DFT results

When TlPdK (P2₁/m) is calculated with r2SCAN, the D(E_F) with spin-orbit interaction is 0.27 per eV per atom.